C8H10MnN12 (space group P-1)
functional: r²SCAN+rVV10
Curie–Weiss temperature: 33 K

SnZrIr2 (space group P6_3/mmc)
functional: r2SCAN
remark: metallic, and in good metals electrons carry most of the heat
bulk-to-shear modulus ratio: 3.14
compressional wave velocity: 4.61 km s⁻¹
transverse sound velocity: 2.18 km s⁻¹
average sound velocity: 2.45 km s⁻¹
Debye temperature (Θ_D): 278 K
glass limit of κ_lat: 0.72 W m⁻¹ K⁻¹